{"compound": "hexagonal BaBr3I3Pb2", "space_group": "P-6", "method": "DFT-HSE06", "remark": "doubtful: the cell and its end members may not have kept one structure", "mixing energy relative to BaBrI and PbBrI in the P-62m structure [meV/atom]": 9.031}